Simulation summary

α-cristobalite SiO2(101) with 4.9 ≡Si-OH per nm² (one OH per surface Si bearing it), etch step (*CH2)2(*O)SiF + HF(g) + H2O(g) → (*CH2)(*O)SiF2 + *CH3 + H2O(g) (HF breaking the Si-C back bond, with H2O as the proton's relay; CH2 in place of two of the site's O neighbours), periodic surface cell, 1.63 nm² in area / RPBE//r2SCAN+rVV10 (remark: r2SCAN+rVV10 missed its lab check on barriers) / activation barrier relative to the adsorbed state 2.55 eV / ETS relative to the separated reactants 1.77 eV / Ea,rev (from the adsorbed products) 2.25 eV
otherwise uncovered silicon (001) surface with 2×1 periodicity, reaction SiHCl* → Si* + HCl(g) (elimination from an adsorbed fragment; the group's Cl leaves with one of its own H atoms) bridging neighbouring atoms of two dimers in one row (Si and Si), slab model with a 2.36 nm² lateral cell / rev-vdW-DF2//r2SCAN+rVV10 (remark: not checked against measurements; a state with two lone dangling bonds may have a lower, spin-polarized form; the products lie above the transition state; the saddle covers only part of the step) / activation energy 0.89 eV / overall activation energy, largest rise from any state to a later one, with desorption included 2.04 eV